First-principles data

According to r²SCAN+rVV10, Fe6InSi in R-3m, #166 (remark: doubtful: it includes the strain energy of another functional's geometry) has a heat of formation of -0.01 eV/atom.
At the PBE0@PBE level, HfZr3Se8 in P-4m2 shows a calculated smallest direct gap of 1.944 eV.